Crystal  System  Method  Remark  Net spin on the atom (in its Voronoi cell) [electrons]
4H-carborundum  N-Ti pair (NC–TiSi), 4H polytype, charge 0, spin 1/2, on the hexagonal site of C and the quasi-cubic site of Si, about Cs symmetry, nucleus: Si with 1 N at 1.83 Å and 3 C at 1.86 to 1.89 Å, 3.0 Å from the atom with the most spin  DD-PBE0 on HSE06 geometries  -  0.009
baddeleyite-type hafnium(IV) oxide  W-vacancy pair (WHf–VO), charge -2, spin 1, on the O site with 3 Hf at a mean 2.08 Å, about C1 symmetry, nucleus: Hf with 7 O at 2.05 to 2.26 Å, 3.73 Å from the atom with the most spin  DD-PBE0 on HSE06 geometries  the ground state is unsure  0.010